DFT results

## VCoNiSi$_3$ (R3m), (11$\bar{2}$0) surface, 5.7 Å thin film
GGA-PBEsol results
surface energy σ: 2.27 J/m^2

## TiNbC (P3m1), (11$\bar{2}$0) surface, 6.1 Å thin film
GGA-PBEsol results
surface energy σ: 3.07 J/m^2

## LaYO$_3$ (P3m1), (11$\bar{2}$0) surface, 7.6 Å thin film
MS2 results
remark: doubtful: it includes the strain energy of another functional's geometry
surface energy σ: 1.15 J/m^2

## rutile ZnF$_2$, (110) surface, 13.3 Å thin film
MACE-MPA-0 (machine-learned potential) results
surface energy σ: 0.39 J/m^2

## ZrSiC2 (P63mc), (11-20) surface, 5.0 Å film
optB88-vdW results
remark: doubtful: it includes the strain energy of another functional's geometry
surface energy σ: 1.77 J/m^2

## AuCd-type MoPt, (001) surface, 19.6 Å thin film
MACE-MPA-0 (machine-learned potential) results
surface energy σ: 2.23 J/m^2

## Zn$_2$STe (R3m), (11$\bar{2}$0) surface, 4.0 Å thin film
revTPSS results
remark: doubtful: it includes the strain energy of another functional's geometry
surface energy σ: 0.18 J/m^2

## W$_2$MoN$_3$ (P$\bar{6}$2m), (10$\bar{1}$0) surface, 12.9 Å thin film
r²SCAN results
remark: doubtful: it includes the strain energy of another functional's geometry
surface energy σ: 2.18 J/m^2